Calculated properties

With RPBE//rev-vdW-DF2, we obtain for the reaction Ru(dmbd)(CO)3* → Ru(CH3C(CH2)C(CH2)CH2)(CO)3* + H* on Ru(10-15) precovered with 11.8 H per nm² (1.69 nm² cell, dmbd: 2,3-dimethylbutadiene) a transition-state energy relative to the gas-phase reactant of 2.38 eV.